Simulation summary

- Pt2Nb2S6TeSe (Cm): DFT (LDA) (remark: doubtful: it includes the strain energy of another functional's geometry) mixing energy relative to NbPtS3Se and NbPtS3Te in the Pm structure 1.432 meV/atom